DFT results

Hg3Cd3Se2Te4 (space group #8) was studied in PET-MAD-S 1.6 (machine-learned potential), where its shear modulus (Hill average) equals 12.79 GPa, its Young's modulus (Hill average) equals 34.73 GPa, its Poisson's ratio (Hill average) equals 0.357, its longitudinal speed of sound in a polycrystal equals 2.935 km/s, its transverse speed of sound in a polycrystal equals 1.383 km/s and its elastic Debye temperature equals 144.1 K.